Computed values

| Compound | Case | Method | Remark | Result |
|---|---|---|---|---|
| reaction Mo((CH3)3CN)(N(CH3)2)2* → Mo(N(CH3)2)2* + (CH3)3CN* on Mo(110) | - | harmonic transition-state theory on optB88-vdW//rev-vdW-DF2 | the same calculation in rev-vdW-DF2 missed its lab check on barriers; the saddle has no imaginary mode on a rigid slab | log10(k_f/s⁻¹) at 200 °C 5.1; log10(k_f/s⁻¹) at 300 °C 6.4; log10(k_f/s⁻¹) at 400 °C 7.4; log₁₀(k_−1/s⁻¹), reverse step, per site with θ = 1 for each reacting adsorbate, T = 300 °C -3.4 |
| scission of surface-bound RuO(CH2CHCHCH2) into surface-bound RuO and CH2CHCHCH2 on Ru(10-11) | - | harmonic transition-state theory on optB88-vdW//rev-vdW-DF2 | the same calculation in rev-vdW-DF2 missed its lab check on barriers | log10(k_f/s⁻¹) at 200 °C 3.5; log10(k_f/s⁻¹) at 300 °C 5.1; log10(k_f/s⁻¹) at 400 °C 6.2; log₁₀(k_−1/s⁻¹), reverse step, per site with θ = 1 for each reacting adsorbate, T = 300 °C 5.1 |
| O2(ads) → 2 O(ads) on acac-covered Ir(111) (1.9 ligands nm⁻²) | 1.61 nm² cell, acac: acetylacetonate | harmonic transition-state theory on rev-vdW-DF2 | this method missed its lab check on clean surfaces' barriers; an adsorbed state may be short-lived; the barrier may be too high, as the path starts above the reactants' lowest state | log10(k_f/s⁻¹) at 200 °C 9.8; log10(k_f/s⁻¹) at 300 °C 10.4; log10(k_f/s⁻¹) at 400 °C 10.8 |
| reaction SiH* → H* + Si* on Mo/Si-terminated tetragonal MoSi2(110) | - | harmonic transition-state theory on r²SCAN+rVV10//rev-vdW-DF2 | the same calculation in rev-vdW-DF2 missed its lab check on barriers | log10(k_f/s⁻¹) at 200 °C 10.2; log10(k_f/s⁻¹) at 300 °C 10.7; log10(k_f/s⁻¹) at 400 °C 11.0; log₁₀(k_−1/s⁻¹), reverse step, per site with θ = 1 for each reacting adsorbate, T = 300 °C 10.7 |
| the reaction Rh(EtCp)* + O* → Rh* + cyclo[C(CH2CH3)(O)CHCHCHCH]* on Rh(111) | - | harmonic transition-state theory on optB88-vdW//rev-vdW-DF2 | the same calculation in rev-vdW-DF2 missed its lab check on barriers; the saddle is only one stage's, and another may be higher; a much lower path may exist; DFT didn't follow the whole path | log10 of the forward rate constant in site⁻¹ s⁻¹ at 200 °C and unit coverages -6.9; log10 of the forward rate constant in site⁻¹ s⁻¹ at 300 °C and unit coverages -3.6; log10 of the forward rate constant in site⁻¹ s⁻¹ at 400 °C and unit coverages -1.3; log₁₀(k_−1/s⁻¹), reverse step, per site with θ = 1 for each reacting adsorbate, T = 300 °C 8.2 |